[PBE0-D3(BJ)] gaseous [Ag(NEt2)]2: shortest Ag-N bond length (center to ligand) = 2.268 Å, longest Ag-N bond length, centre to ligand = 2.271 Å, IAO partial charge of the central Ag atom = 0.53 e, Bader charge of the central Ag atom = 0.45 e, distance between the two central atoms = 2.675 Å